Computed values

CeCr4Mn3O12 in Im-3, cubic, neutral Mn-site vacancy, simulation box of 40 atoms
functional: GGA-PBEsol
remark: not the ground state
DOS near E_F (about ±0.4 eV): 0.524 states/eV per atom
DOS spin polarization near E_F: 64.53 %
net spin magnetisation per cell: 43 μB
maximum atom-resolved spin moment: 3.293 μB

Ba3InSb2O9 in P-3m1
functional: GGA-PBEsol
DOS near E_F (about ±0.4 eV): 0.055 states/eV per atom
Voigt–Reuss–Hill shear modulus: 80.52 GPa
Hill-averaged Young's modulus: 202.7 GPa
c11: 246.1 GPa
c12: 86.11 GPa
c13: 88.62 GPa

BeCdSe2 in I-42d, tetragonal
functional: HLE16
average electron effective mass: 0.23 m₀

AgMgP in F-43m, cubic
functional: r2SCAN meta-GGA
average electron effective mass: 0.06 m₀